DFT results

compound & space group & system & functional & remark & result \\
\hline
Fm-3m KBr(100) on I4/mmm Ca4Bi2O(001), fit 2 & - & - & r²SCAN+rVV10 with HSE06 band edges & - & valence-band offset (KBr minus Ca4Bi2O) -4.70 eV; conduction-band offset (KBr minus Ca4Bi2O) -0.105 eV \\
Ti3P & No. 63 & partner: sapphire(0001) & r²SCAN+rVV10 & - & r2SCAN+rVV10 work of adhesion Wad with α-Al₂O₃(0001) 2.18 J/m²; wetting ratio on sapphire(0001) (r2SCAN+rVV10) 0.43 \\
Fm-3m NaCl(100) on Fm-3m Li2S(110), fit 2 & - & - & r²SCAN+rVV10 with HSE06 band edges & - & valence-band offset (NaCl minus Li2S) -2.46 eV; conduction-band offset (NaCl minus Li2S) -0.0996 eV \\
P-3m1 CaO2H2(0001) on P63/mmc GaS(0001) & - & - & r²SCAN+rVV10 with HSE06 band edges & - & valence-band offset (CaO2H2 minus GaS) -0.0333 eV; conduction-band offset (CaO2H2 minus GaS) 3.83 eV \\
cubic TiRe (100)/cubic TiN (100) junction & - & - & r²SCAN+rVV10 & - & work of separation (WoS) 5.99 J/m²; shortest distance across the interface 2.06 Å; work function of TiRe minus that of TiN 1.65 eV \\
HfWC2 & No. 194 & - & revTPSS & - & volume per atom 11.1 Å³/atom \\
cubic Ag (110) contact on monoclinic Ga2O3 (100) & - & - & r²SCAN+rVV10 with HSE06 band edges & this method failed a lab check: a barrier's change between two metals on one substrate & n-type SBH 0.234 eV; p-type SBH 3.93 eV \\
monolayer antimonene on Ru(0001) & - & - & r²SCAN+rVV10 with HSE06 band edges & this method failed a lab check: a barrier's change between two contacts, against spectra & n-type SBH 0.895 eV; p-type SBH 0.575 eV \\